Simulation summary

Task: estimate the r2SCAN meta-GGA result for Sc$_4$ZrN$_2$ (Immm, #71).
Answer: density ρ 4.18 g/cm^3, E$_{compound}$ − E$_{competing}$ phases 96 meV/atom, cohesive energy (E$_{coh}$) 5.65 eV atom⁻¹ and density of states at the Fermi energy 0.57 per eV per atom